Relaxed structures from a DFT study of CHCHCCHC adsorbed on Si-terminated HfSi(210) (axes b < c < a)

They can include metastable forms and reference structures, such as a clean host or a free molecule. Learned potentials proposed many of the starting structures, and made any amorphous part.

A slab (C5H3Hf24Si24), relaxed in rev-vdW-DF2 with the first 20 atoms held:
56
Lattice="11.48 0 0 -4.7718 9.3161 0 0 0 22.5" pbc="T T F"
Si 0.788 1.233 6
Si 4.815 4.577 6
Si -1.598 5.891 6
Si 2.429 9.235 6
Hf 9.566 1.217 6.156
Hf 3.223 2.393 6.156
Hf 7.18 5.875 6.156
Hf 0.837 7.051 6.156
Hf 6.514 2.595 6.669
Hf 0.172 3.771 6.669
Hf 4.129 7.253 6.669
Hf -2.214 8.428 6.669
Si 4.923 0.411 6.825
Si 8.95 3.754 6.825
Si 2.537 5.069 6.825
Si 6.564 8.412 6.825
Si 2.329 3.303 8.543
Si 7.395 4.618 8.543
Si -0.057 7.961 8.543
Si 5.009 9.276 8.543
Hf 4.682 4.628 8.747
Hf -1.615 5.748 8.733
Hf 0.748 1.097 8.761
Hf 2.297 9.28 8.751
Hf 4.004 1.348 9.24
Hf 9.181 2.482 9.241
Hf 6.773 7.141 9.229
Si 6.438 2.524 9.342
Hf 1.638 5.988 9.28
Si -2.312 8.402 9.35
Si 0.099 3.737 9.354
Si 4.046 7.187 9.364
Hf 2.254 3.299 11.202
Hf 7.407 4.51 11.179
Si -2.603 6.681 11.173
Hf 5.023 9.176 11.19
Si -0.112 2.034 11.34
Si 4.997 3.411 11.281
Hf -0.17 8.016 11.272
Si 2.596 7.99 11.294
Hf 6.859 1.266 11.593
Hf 1.701 0.02 11.715
Hf -0.766 4.751 11.652
Hf 4.374 5.93 11.655
Si 4.224 1.295 11.981
Si 9.101 2.547 12.078
Si 6.678 7.186 12.069
Si 1.686 5.805 12.199
C -0.061 6.378 12.864
C -1.397 8.454 13.235
C 2.862 1.508 13.251
C -0.442 7.503 13.659
H 2.512 2.407 13.779
C 2.763 0.232 13.898
H 0.154 7.77 14.546
H 2.247 0.109 14.858

A slab (C5H3Hf24Si24), relaxed in rev-vdW-DF2 with the first 20 atoms held:
56
Lattice="11.48 0 0 -4.7718 9.3161 0 0 0 22.5" pbc="T T F"
Si 0.788 1.233 6
Si 4.815 4.577 6
Si -1.598 5.891 6
Si 2.429 9.235 6
Hf 9.566 1.217 6.156
Hf 3.223 2.393 6.156
Hf 7.18 5.875 6.156
Hf 0.837 7.051 6.156
Hf 6.514 2.595 6.669
Hf 0.172 3.771 6.669
Hf 4.129 7.253 6.669
Hf -2.214 8.428 6.669
Si 4.923 0.411 6.825
Si 8.95 3.754 6.825
Si 2.537 5.069 6.825
Si 6.564 8.412 6.825
Si 2.329 3.303 8.543
Si 7.395 4.618 8.543
Si -0.057 7.961 8.543
Si 5.009 9.276 8.543
Hf 4.691 4.628 8.729
Hf 2.303 9.263 8.739
Hf 0.748 1.097 8.766
Hf -1.661 5.752 8.758
Hf 9.188 2.484 9.25
Hf 1.639 5.999 9.241
Hf 6.793 7.146 9.228
Hf 4.046 1.321 9.255
Si 4.066 7.183 9.345
Si -2.307 8.408 9.348
Si 6.457 2.52 9.355
Si 0.086 3.765 9.353
Hf 2.226 3.387 11.176
Si 4.873 3.357 11.171
Si -2.562 6.75 11.243
Hf -0.145 7.998 11.18
Hf 5.016 9.136 11.192
Si -0.065 2.057 11.304
Hf 7.35 4.423 11.327
Si 2.572 7.973 11.33
Hf 1.578 0.026 11.64
Hf 4.332 5.905 11.621
Hf 6.764 1.253 11.671
Hf -0.823 4.735 11.719
Si 9.175 2.358 12.015
Si 3.888 1.293 12.115
Si 1.607 5.872 12.07
Si 6.647 7.162 12.059
C 9.076 4.044 12.996
C 6.902 2.961 13.228
C 5.17 1.108 13.474
C 7.842 3.933 13.685
C 6.178 1.993 13.954
H 4.951 0.272 14.148
H 7.589 4.611 14.512
H 6.6 1.741 14.937

A slab (C5H3Hf24Si24), relaxed in rev-vdW-DF2 with the first 20 atoms held:
56
Lattice="11.48 0 0 -4.7718 9.3161 0 0 0 22.5" pbc="T T F"
Si 0.788 1.233 6
Si 4.815 4.577 6
Si -1.598 5.891 6
Si 2.429 9.235 6
Hf 9.566 1.217 6.156
Hf 3.223 2.393 6.156
Hf 7.18 5.875 6.156
Hf 0.837 7.051 6.156
Hf 6.514 2.595 6.669
Hf 0.172 3.771 6.669
Hf 4.129 7.253 6.669
Hf -2.214 8.428 6.669
Si 4.923 0.411 6.825
Si 8.95 3.754 6.825
Si 2.537 5.069 6.825
Si 6.564 8.412 6.825
Si 2.329 3.303 8.543
Si 7.395 4.618 8.543
Si -0.057 7.961 8.543
Si 5.009 9.276 8.543
Hf -1.647 5.773 8.733
Hf 0.723 1.105 8.762
Hf 4.682 4.611 8.757
Hf 2.31 9.283 8.751
Hf 4.026 1.335 9.246
Hf 9.168 2.497 9.231
Hf 1.649 6.002 9.245
Si 0.074 3.77 9.329
Hf 6.809 7.172 9.298
Si 6.446 2.523 9.374
Si 4.074 7.185 9.355
Si -2.31 8.44 9.398
Hf 7.36 4.529 11.145
Si -0.143 2.182 11.22
Hf 2.258 3.363 11.188
Si -2.507 6.725 11.2
Hf -0.139 8.002 11.184
Si 2.541 7.941 11.255
Hf 4.992 9.158 11.305
Si 4.959 3.309 11.375
Hf -0.763 4.805 11.599
Hf 4.32 5.882 11.617
Hf 6.822 1.252 11.749
Hf 1.46 0.085 11.768
Si 3.957 1.181 12.063
Si 9.089 2.754 12.051
Si 1.616 5.854 12.08
Si 6.646 7.034 12.165
C 8.662 1.14 12.915
C 11.021 0.34 13.268
C -3.757 7.776 13.552
C 9.697 0.536 13.694
C -4.229 8.991 14.041
H -2.972 7.218 14.068
H 4.632 9.301 14.603
H 0.918 0.123 14.969

A slab (C5H3Hf24Si24), relaxed in rev-vdW-DF2 with the first 20 atoms held:
56
Lattice="11.48 0 0 -4.7718 9.3161 0 0 0 22.5" pbc="T T F"
Si 0.788 1.233 6
Si 4.815 4.577 6
Si -1.598 5.891 6
Si 2.429 9.235 6
Hf 9.566 1.217 6.156
Hf 3.223 2.393 6.156
Hf 7.18 5.875 6.156
Hf 0.837 7.051 6.156
Hf 6.514 2.595 6.669
Hf 0.172 3.771 6.669
Hf 4.129 7.253 6.669
Hf -2.214 8.428 6.669
Si 4.923 0.411 6.825
Si 8.95 3.754 6.825
Si 2.537 5.069 6.825
Si 6.564 8.412 6.825
Si 2.329 3.303 8.543
Si 7.395 4.618 8.543
Si -0.057 7.961 8.543
Si 5.009 9.276 8.543
Hf 4.692 4.595 8.745
Hf -1.641 5.775 8.749
Hf 0.725 1.116 8.759
Hf 2.303 9.27 8.807
Hf 4.032 1.343 9.24
Hf 9.166 2.487 9.249
Hf 6.811 7.142 9.228
Hf 1.651 5.996 9.264
Si 4.094 7.168 9.312
Si -2.309 8.435 9.336
Si 6.454 2.524 9.385
Si 0.067 3.768 9.374
Hf 2.249 3.257 11.152
Hf 7.349 4.575 11.178
Si 4.968 3.306 11.345
Si -2.557 6.763 11.267
Si 2.604 7.854 11.266
Hf -0.141 8.008 11.255
Hf 4.941 9.195 11.278
Si -0.161 2.085 11.386
Hf 1.611 0.102 11.621
Hf 4.439 5.894 11.588
Hf 6.774 1.225 11.742
Hf -0.729 4.836 11.76
Si 9.035 2.713 11.987
Si 3.967 1.241 12.054
Si 1.803 5.662 12.052
Si 6.683 7.231 12.07
C 1.663 8.402 12.948
C 0.231 6.377 12.959
C 8.554 0.361 13.219
C 0.572 7.624 13.525
C 2.549 9.223 13.729
H 9.154 0.904 13.965
H 0.048 8.032 14.403
H 7.03 0.102 14.771

A slab (C5H3Hf24Si24), relaxed in rev-vdW-DF2 with the first 20 atoms held:
56
Lattice="11.48 0 0 -4.7718 9.3161 0 0 0 22.5" pbc="T T F"
Si 0.788 1.233 6
Si 4.815 4.577 6
Si -1.598 5.891 6
Si 2.429 9.235 6
Hf 9.566 1.217 6.156
Hf 3.223 2.393 6.156
Hf 7.18 5.875 6.156
Hf 0.837 7.051 6.156
Hf 6.514 2.595 6.669
Hf 0.172 3.771 6.669
Hf 4.129 7.253 6.669
Hf -2.214 8.428 6.669
Si 4.923 0.411 6.825
Si 8.95 3.754 6.825
Si 2.537 5.069 6.825
Si 6.564 8.412 6.825
Si 2.329 3.303 8.543
Si 7.395 4.618 8.543
Si -0.057 7.961 8.543
Si 5.009 9.276 8.543
Hf -1.645 5.776 8.738
Hf 0.724 1.117 8.756
Hf 4.683 4.612 8.759
Hf 2.294 9.294 8.77
Hf 4.027 1.347 9.236
Hf 1.632 5.964 9.195
Hf 6.8 7.15 9.233
Hf 9.159 2.482 9.27
Si 0.057 3.758 9.338
Si 4.066 7.159 9.317
Si 6.444 2.553 9.388
Si -2.313 8.436 9.38
Si 2.531 7.865 11.077
Hf 2.24 3.385 11.166
Hf 7.362 4.589 11.184
Si -2.541 6.736 11.268
Hf -0.143 8.075 11.309
Hf 4.895 9.21 11.274
Si -0.158 2.109 11.367
Si 4.998 3.429 11.384
Hf -0.768 4.797 11.601
Hf 4.355 5.945 11.631
Hf 1.646 0.102 11.734
Hf 6.782 1.216 11.729
Si 3.969 1.398 11.944
Si 9.065 2.717 12.028
Si 6.665 7.227 12.046
Si 1.639 5.875 12.061
C 3.453 9.144 13.018
C -1.418 9.167 13.003
C 1.01 9.027 13.178
H 4.395 9.236 13.608
C -0.276 8.691 13.689
C 2.279 9.11 13.798
H -0.37 7.976 14.52
H 2.335 9.271 14.885
